compound & space group & functional & remark & result \\
\hline
Cs2NaVO4 & P21/m & DFT-HSE06 & - & calculated least direct gap 5.68 eV; calculated band gap with spin-orbit coupling 5.59 eV \\
K2BeF4 & Pnma & DFT-HSE06 & - & calculated least direct gap 9.62 eV \\
orthorhombic Sm(CO3)(OH) & P212121 & DFT-HSE06 & 4f levels left out & calculated least direct gap 7.40 eV \\
NaTbO2 & I41/amd & DFT-HSE06 & 4f levels left out & calculated least direct gap 5.64 eV; calculated band gap with spin-orbit coupling 5.57 eV \\
Ca2Ge3O8 & C2/m & DFT-HSE06 & - & calculated least direct gap 5.45 eV; calculated band gap with spin-orbit coupling 5.12 eV \\
monoclinic Nd4Al2O9 & - & DFT-HSE06 & 4f levels left out & calculated least direct gap 5.60 eV; calculated band gap with spin-orbit coupling 5.59 eV \\
Ba2SrMoO6 & P21/c & r2SCANh & - & calculated least direct gap 3.52 eV; calculated band gap with spin-orbit coupling 3.45 eV; density 5.88 g/cm³; energy above competing phases -16 meV/atom \\
Zn2Al2S5 & P21 & DFT-HSE06 & - & calculated least direct gap 4.23 eV; density 3.02 g/cm³; energy above competing phases 21 meV/atom \\